Calculated properties

gaseous MoI4⁻, quartet, anion of: molybdenum tetraiodide by PBE0-D3(BJ)//ωB97X-D3(BJ) (remark: the doublet is spin-contaminated, so the true gap may differ much) -> electronic energy of the doublet relative to the quartet 0.47 eV
HfZrO4 [Pc], Al on Zr's site next to a vacancy of O, polar orthorhombic phase, Hf and Zr in alternate (001) planes, charge +2, spin 1/2, on the O site with 2 Hf and 2 Zr at a mean 2.19 Å, about C1 symmetry, nucleus: O with 2 Zr at 2.04 to 2.29 Å and 1 Hf at 2.07 Å, 2.61 Å from the atom with the most spin by DD-PBE0 on HSE06 geometries -> ¹⁷O A_iso -15.3 MHz, axial component of the ¹⁷O hyperfine tensor, (A∥ − A_iso)/2 -12.1 MHz, e²qQ/h for ¹⁷O 1.65 MHz, Voronoi spin population of the atom 0.069 electrons
mono-F-terminated Si(111), one F per top-layer Si, etch step (*Si)SiF3 → *SiF + SiF2(g) (SiF2 leaving; once the site has reacted with 2 F2), surface unit cell of 1.15 nm² by HSE06-D3(BJ)//r2SCAN+rVV10 (remark: not checked against measurements; an adsorbed atom starts beneath the surface) -> E_rxn to the adsorbed product state 1.53 eV
brookite TiO2 with 2 Sr for Ti and 2 O vacancies in 8 formula units, lowest-energy configuration found, zero stress, space group P21 by r2SCAN+rVV10 (remark: not checked against measurements; the brookite cell is probably only metastable; the brookite cell is partly reconstructed; the brookite cell's phonons weren't tested) -> smallest unit-cell parameter 5.247 angstrom, middle lattice parameter 5.416 angstrom, maximum cell edge length, max(a, b, c) 11.050 angstrom, volume per formula unit 38.41 Å³, maximum atomic displacement from ideal positions 1.52 angstrom
the reaction Al(C2H5)2(CH3)* → Al(C2H5)2* + CH3* on Al-terminated Al3Ta(110) by r2SCAN+rVV10//rev-vdW-DF2 (remark: the same calculation in rev-vdW-DF2 missed its lab check; no saddle, as the path falls straight to the products; the top lies below the separated reactants or products) -> maximum energy along the proposed reaction path, relative to the adsorbed reactant 0.11 eV, apparent barrier along the proposed path, referenced to the gas-phase reactant -1.44 eV
V_O+H+F near the interface of amorphous HfO2 on amorphous InGa3Zn2O8, within non-crystalline InGa3Zn2O8, 0.7 Å from interface no. 1 by HSE (remark: one site in one model; shallow levels aren't counted) -> charge state stable throughout the band gap of amorphous InGa3Zn2O8 2 e
a-InGaZnO4 at a low density of 5.53 g/cm³, O atom (bonded to 2 In and 2 Zn; 3.59 Å from the defect) at an O vacancy (charge 0; the missing O was bonded to 3 In and 1 Zn; nearest metals In at 1.7 Å, Zn at 2.0 Å, In at 2.5 Å, In at 2.9 Å and In at 2.9 Å) by HSE06 on r2SCAN geometries (remark: such values missed their lab check; a learned potential made the glass) -> ¹⁷O quadrupole coupling C_Q (eQV_zz/h) 2.46 MHz
amorphous phase of In-Ga-Zn-O with 2:2:1 cation stoichiometry, O atom (bonded to 5 In at 2.18 to 2.44 Å), quenched structure 2, no defects by HSE06 on r2SCAN geometries (remark: such values missed their lab check; a learned potential made the glass) -> ¹⁷O quadrupole coupling C_Q (eQV_zz/h) 2.38 MHz
O_i defect in amorphous Ga-Zn oxide, cation ratio Ga:Zn = 5:1, at a site where it rests at charge 0 as a peroxide ion, with O bonded to Ga at 1.94 Å, Ga at 2.27 Å, and O bonded to Ga at 1.92 Å, Zn at 2.25 Å, Ga at 2.32 Å, Fermi level at the conduction band minimum, against ½O2 by HSE (remark: a learned potential made the glass; not checked against measurements, and a related check on crystals missed; a single hole may be bound too weakly; one site in one model) -> ΔEf (charge -1) -0.47 eV
amorphous phase of In-Ga-Zn-O with 4:1:1 cation stoichiometry, Ga atom (bonded to 5 O at 1.93 to 1.99 Å), quenched structure 1, no defects by r2SCAN with semicore states (remark: such values missed their lab check; a learned potential made the glass) -> ⁷¹Ga NMR quadrupolar coupling parameter C_Q 18.8 MHz
anatase TiO2, copper-on-titanium substitution (CuTi), charge -2, spin 1/2, about C2v symmetry, nucleus: Cu with 6 O at 1.95 to 2.32 Å, part of the defect and with the most spin by HSE (remark: transition-metal guests' couplings missed their lab check; much of the isotropic part may be the PAW potential's error; the orbital term is left out, and may be large) -> smallest-magnitude principal value of the ⁶³Cu hyperfine tensor -77.5 MHz, ⁶³Cu principal hyperfine coupling constant (intermediate in magnitude) 152 MHz, principal value of A(⁶³Cu) with the largest magnitude -840 MHz, core-electron part A1c of the ⁶³Cu contact hyperfine coupling -244 MHz
amorphous phase of Si2N2O, reaction Si-N + H2 → Si-H + H-N of one molecule with one Si-N bond, one bond selected for low TS and product energies, r = 1.88 Å, CN(attacked Si) = 4 N, CN(leaving N) = 3 Si, angles to the bond at the leaving atom 89° and 156° by r2SCAN+rVV10 (remark: not checked against measurements; a learned potential made the glass) -> energy of the molecular precursor state relative to the gas-phase molecule plus the empty glass 0.53 eV